Simulation summary

With r2SCAN, we obtain for V_Ti-V_Si divacancy in titanium disilicide (TiSi2) [Cmcm, orthorhombic] (remark: not checked against measurements) a binding energy (positive means attraction) for Si vacancy and Ti vacancy of -0.19 eV.
With r²SCAN+rVV10, we obtain for a vacancy of B beside a vacancy of N in free-standing monolayer h-BN (remark: not checked against measurements) a binding energy (positive means attraction) for neutral defects of 6.19 eV.
With PBEsol, we obtain for V_Zr-V_Al divacancy in ZrAl [Cmcm, orthorhombic] (remark: not checked against measurements) a binding energy (positive means attraction) for Al vacancy and Zr vacancy of 0.69 eV.
Calculations on V_Ni-V_Al divacancy in nickel monoaluminide (NiAl) [Pm-3m, cubic] with r2SCAN (remark: not checked against measurements; its lowest form is 2 × Ni vacancy plus Ni on Al's site) yield a binding energy (positive means attraction) for 2 × Ni vacancy and Ni on Al's site of 0.17 eV.